At the r²SCAN level, CsTlCl<sub>3</sub> (Fm-3m) shows a magnetic moment of 0.00 μ_B/atom.